First-principles data

| Crystal | Symmetry | Case | Method | Remark | E_f [eV] |
|---|---|---|---|---|---|
| Fe2CoPdNi4 | Pmmm | neutral Ni vacancy (site 1 of 3), 32-atom cell, from the pure elements | PBEsol | - | 1.97 |
| Sc4YN5 | C2/m | neutral Y vacancy, 50-atom cell, from the pure elements | optB88-vdW | doubtful: it includes the strain energy of another functional's geometry | 8.50 |
| TaNbC | P3m1 | neutral Ta self-interstitial, 27-atom cell, from the pure elements | PBE | doubtful: it includes the strain energy of another functional's geometry | 8.83 |
| AgY | Pm-3m | neutral Y on the Ag site, 32-atom cell, Y-rich | r2SCAN | - | 1.18 |
| BaSrTa2O6 | P4/mmm | neutral O vacancy (site 2 of 3), 30-atom cell, from the pure elements | r2SCAN | - | 6.71 |
| Ti4C3N | R-3m | neutral N vacancy, 32-atom cell, from the pure elements | revPBE | doubtful: it includes the strain energy of another functional's geometry | 2.78 |
| SnGe7 | P3m1 | neutral Sn vacancy, 32-atom cell, Ge-rich | PBEsol | - | 2.07 |
| BiSb3Te6 | Cm | neutral Te vacancy (site 1 of 6), 30-atom cell, from the pure elements | LDA | doubtful: it includes the strain energy of another functional's geometry | 1.59 |
| Al4SnO8 | C2/m | neutral Al vacancy (4-fold site), 26-atom cell, from the pure elements | MACE-MPA-0 (machine-learned potential) | - | 11.97 |
| Ti2HfCN2 | I4/mmm | neutral Ti on the Hf site, 30-atom cell, from the pure elements | PET-OMat-S (machine-learned potential) | - | 0.00 |
| ordered Cd0.5Zn0.5Se | R3m | neutral Zn vacancy, 28-atom cell, from the pure elements | PET-OMat-S (machine-learned potential) | - | 3.20 |
| Hf3ZrC2N2 | Pm | neutral N vacancy (next to 4 Hf and 2 Zr), 32-atom cell, from the pure elements | PET-OMat-S (machine-learned potential) | - | 3.41 |
| AlGaNP | R3m | neutral Al on the P site, 28-atom cell, from the pure elements | PBEsol | - | 1.62 |
| ordered Sn0.2Si0.8C | R3m | neutral C on the Si site (site 4 of 4), 30-atom cell, from the pure elements | PBE | doubtful: it includes the strain energy of another functional's geometry | 3.82 |
| W4Ge3Si5 | Amm2 | neutral Si vacancy (next to 1 Ge, 4 Si and 5 W), 24-atom cell, from the pure elements | r2SCAN+rVV10 | doubtful: it includes the strain energy of another functional's geometry | 2.70 |
| YInN2 | R-3m | neutral O at an interstitial site, 28-atom cell, from the pure elements | MACE-MPA-0 (machine-learned potential) | - | -0.16 |
| iron diiodide | P-3m1 | neutral Fe vacancy, 24-atom cell, I-rich | optB88-vdW | doubtful: it includes the strain energy of another functional's geometry | -1.77 |
| Cd2Sn2SSe3 | R3m | neutral Cd self-interstitial, 32-atom cell, from the pure elements | LDA | - | 2.17 |
| LiAg2Ga | Fm-3m | neutral Li on the Ga site, 32-atom cell, from the pure elements | PET-MAD-S 1.6 (machine-learned potential) | - | 0.12 |
| ordered KBr0.75Cl0.25 | Im-3m | neutral Br vacancy, 32-atom cell, from the pure elements | PBEsol | - | 4.17 |
| ordered In0.6Al0.4P | Cm | neutral O at an interstitial site, 30-atom cell, from the pure elements | SevenNet-0 (machine-learned potential) | - | -1.80 |
| TlI | I4/mmm | neutral Tl vacancy, under +1% of biaxial strain in the (001) plane, 32-atom cell, I-rich | LDA | doubtful | -0.07 |
| ordered Sn0.0625Si0.4375Ge0.5 | I-4m2 | neutral H at an interstitial site, 32-atom cell, from the pure elements | LDA | - | 1.06 |
| InGaAlSb3 | P3m1 | neutral Sb vacancy (next to 1 Al and 3 In), 24-atom cell, from the pure elements | LDA | doubtful: it includes the strain energy of another functional's geometry | 2.56 |